| Formula | Symmetry | Case | experiment | Functional | Result |
|---|---|---|---|---|---|
| CoBO₃ | #14 | - | - | DFT (r2SCAN) | shear modulus 173 GPa; Young's modulus 427 GPa |
| PtZrH | #129 | - | - | DFT (r2SCAN) | magnetic moment 0.00 μB/atom |
| Sr2Cu3O6 | C2/m | - | - | DFT-PBE | volume 14.7 Å³/atom |
| Mo₂AlRbO₈ | #164 | - | - | hybrid DFT (HSE06) | calculated band gap 5.43 eV |
| Y6CoI10 | P-1 | - | - | r2SCAN+U+rVV10 | volume 36.2 Å³/atom |
| Li2WReO6 | R3 | - | - | DFT (r2SCAN) | largest atomic moment 1.18 μB; magnetisation 0.00 T; lead of parallel spins over the best other order -143 meV per magnetic atom |
| FeMgLa₂O₆ | #14 | double counting: following, kelvin: 600 | - | PBEsol+DMFT at 600 K, paramagnetic | gap of the paramagnet by DMFT 0.9 eV; paramagnet's largest lasting local moment along one axis by DMFT 3.8 μB; largest instantaneous local moment along one axis by DMFT 3.94 μB |
| Cr₄Mn₃LaO₁₂ | #204 | - | - | r2SCAN+U | density 5.75 g/cm³; energy above competing phases -29 meV/atom |
| Fe₄KCsO₇ | #216 | - | - | DFT (r2SCAN) | largest atomic moment 3.49 μB; magnetisation 0.00 T; lead of parallel spins over the best other order -310 meV per magnetic atom |
| Nb₂O₅ | #35 | - | Nb2O5 (amorphous): band gap = 3.4 eV | hybrid DFT (HSE06) | calculated band gap 3.46 eV |
| AlCaGeH | #156 | - | - | r2SCAN+rVV10 | volume 17.5 Å³/atom |
| TlCaCl3 | Pnma | - | TlCaCl3 (phase not stated): density = 3.77 g/cm³ | r2SCAN+rVV10 | density 4.10 g/cm³; energy above competing phases 8 meV/atom; cohesive energy 3.88 eV/atom |